Q: What does r2SCAN+rVV10 give for the band of the Si-O stretch of O bonded to Mg and Si (the higher in wavenumber of 2 such; one mode per cell) at the reacting site before the step Mg-O-H* + HfCl4 → Mg-O-HfCl3* + HCl (earlier: MgCp2 binds at O-H and loses Cp as CpH, then H2O replaces the grafted group's Cp with OH, releasing CpH) on Q³ α-cristobalite SiO2(101) surface (4.9 SiOH nm⁻²) (1.6 nm² cell) (remark: other bonds also changed, which the equation doesn't show)?
A: The average length of the stretching bonds is 1.575 Å and the Cartesian interatomic force constant along the bond is 35.7 eV/Å².

Q: What does HSE06 on r2SCAN geometries give for a primary P recoil in InP in F-43m (bonded to 4 In, 144-atom cell at 0 K, kicked along [0.75 0.4 1], 54° from pointing at a bonded neighbour, on a line that passes 1.4 Å from the P atom 3.9 Å ahead, one trajectory after a recoil of 10.9 eV) (remark: not checked against measurements)?
A: The excess energy of the relaxed damaged cell over the undamaged cell is 3.22 eV.

Q: What does r2SCAN on HSE06 geometries give for C on Si's site next to Ti on Si's site in beta-Si3N4 in P63/m (charge -1, spin 1/2, about Cs symmetry, nucleus: C with 3 N at 1.34 to 1.41 Å, part of the defect, 2.92 Å from the atom with the most spin)?
A: The N↑ − N↓ in the atom's Voronoi cell is 0.009 electrons.

Q: What does LDA give for Y/W co-substituted Hf0.5Zr0.5O2 (monoclinic, P21/c) with cation fractions of 6.25% and 3.12%, respectively (stress-free, one quasi-random Zr15Hf14Y2WO64 cell) (remark: not checked against measurements)?
A: The orientationally averaged ε_∞ is 5.19.

Q: What does HSE06 give for a pair made of an Y atom occupying a Hf lattice site and a Ta atom occupying a Hf lattice site in monoclinic HfO2 (in its lowest form at each charge) (remark: not checked against measurements)?
A: The (+/0) defect level above the top of the valence band is 0.30 eV, the pressure coefficient of the (+1/0) charge transition level with respect to the valence band edge is -2 meV/GPa and the pressure coefficient of E_C − ε(+1/0) is 2 meV/GPa.

Q: What does rev-vdW-DF2 give for CoCp2 adsorbed on bare TiN(111), ending in Ti (coverage 1.08 per nm², intact) (remark: partly dissociated, with a bond stretched by over 18%)?
A: The shortest interfacial Co-Ti bond, adsorbate Co to substrate Ti is 2.29 Å.

Task: estimate the r²SCAN result for N on O's site next to S on O's site in wurtzite ZnO in P63mc (in its lowest form at each charge) (remark: not checked against measurements).
Answer: P_min (q = 0), lowest principal value of the elastic dipole tensor P_ij (P > 0 for expansion) 9.4 eV, intermediate eigenvalue of the elastic dipole tensor in charge state 0 (positive for lattice expansion) 12.4 eV and largest eigenvalue of the defect force-dipole tensor at charge 0 (positive when the defect expands the lattice) 12.4 eV

Task: estimate the HISS result for interstitial O near the interface of SiO2 with the ±c faces of 4H-SiC (7.2 Å into the 4H-SiC from interface 1, the Si face, (0001), of 4H-SiC against SiO2, bonded to 1 C + 2 Si at charge +2, bonded to 4 Si at charge -2) (remark: one site in one model; the same calculation in HSE06 missed its lab check).
Answer: 0/-2 trap level above the valence band edge of 4H-SiC 2.90 eV

Q: What does PBE0-D3(BJ)//ωB97X-D3(BJ) give for the gas-phase protolysis MgCp2 + N2H4 → Mg(NH2NH)Cp + CpH (remark: the same calculation in ωB97M-V missed its lab check on activation energies; the saddle lies below the separated products)?
A: The activation enthalpy at 298 K relative to the separated reactants on the singlet surface is 59.6 kJ/mol.

Q: What does r2SCAN-D4//ωB97X-D3(BJ) give for the gas-phase ligand metathesis of allyldicarbonyl(cyclopentadienyl)molybdenum with AlH(CH3)2 giving dicarbonyl(cyclopentadienyl)hydridomolybdenum and Al(CH2CHCH2)(CH3)2 (remark: not checked against measurements)?
A: The TS enthalpy at 298 K relative to separated reactants (singlet pathway, step 2 of 2) is 61.1 kJ/mol.

Q: What does HISS + transition-state theory with a kT/h prefactor give for a Ga dangling bond (backed by two As and one O) near the interface of Al2O3 on cation-terminated In0.5Ga0.5As(001) (0.5 Å into the In0.5Ga0.5As from interface 2, the lower cation-terminated (001) face of In0.5Ga0.5As against Al2O3, total charge 0, reaction: Ga-Cl + H2O → Ga-OH + HCl) (remark: one path at one site in one model; not checked against measurements)?
A: The base-10 logarithm of the zero-point-corrected forward rate in s⁻¹ at 125 °C is -6.6 and the base-10 logarithm of the zero-point-corrected forward rate in s⁻¹ at 400 °C is 1.6.

Task: estimate the PBE0-D3(BJ) on r2SCAN+rVV10 geometries result for the reaction Ge-Ge + H2S → Ge-SH + H-Ge of one molecule with one Ge-Ge bond in GeSe glass (at one 2.6 Å bond picked as typical, with the attacked Ge bonded to 3 Se and 1 Ge, and the leaving Ge to 2 Se and 1 Ge at angles of 94° and 103° to the bond) (remark: not checked against measurements; a learned potential made the glass; other bonds change too).
Answer: initial-state energy (molecule next to the bond) referenced to the free gas and the bare glass 0.62 eV

Q: What does DD-RSH-CAM give for a Ni atom occupying a B lattice site in Al7BN8 in Cm (an ordered alloy)?
A: The nearest-neighbour Ni–N distance, charge state -2 is 2.09 Å and the off-center distance of the Ni dopant, charge state -2 is 0.24 Å.

Q: What does detailed balance with unit sticking on r2SCAN+rVV10//rev-vdW-DF2 give for CH3C(CH2)OH on the Al-terminated (100) surface of NiAl (remark: the same calculation in rev-vdW-DF2 missed its lab check on binding energies)?
A: The log₁₀ of the desorption rate coefficient in s⁻¹ at 200 °C is -8.4, the log₁₀ of the desorption rate coefficient in s⁻¹ at 300 °C is -3.8 and the log₁₀ of the desorption rate coefficient in s⁻¹ at 400 °C is -0.6.

Task: estimate the LAK on r2SCAN geometries result for a Zn atom (bonded to 5 O; 3.80 Å from the defect) at an O vacancy holding one H (charge -1; as H on metal; the missing O was bonded to 4 Zn; nearest metals Zn at 1.7 Å, Zn at 1.8 Å, Zn at 1.9 Å, Zn at 2.1 Å and Zn at 3.2 Å) in amorphous indium zinc oxide with an atomic In:Zn ratio of 1:5 (remark: such values missed their lab check; a learned potential made the glass; it may ionize in a larger cell; metals trap two of the electrons, and in HSE06 such forms are almost never as stable as charge +1).
Answer: ⁶⁷Zn quadrupolar coupling constant C_Q 20.7 MHz

Q: What does LAK on r2SCAN geometries give for a Ga atom (bonded to 4 O at 1.79 to 1.89 Å) (the higher in coupling of 2 such) in amorphous indium gallium oxide with an atomic In:Ga ratio of 1:5 (defect-free, quenched sample 6) (remark: such values missed their lab check; a learned potential made the glass)?
A: The ⁷¹Ga QCC (C_Q) is 24.8 MHz.